DFT results

## ScInO3 [Pmn21]
DFT-r2SCAN results
mean nearest-neighbour (NN) distance of indium for a coordination number of 7: 2.266 Å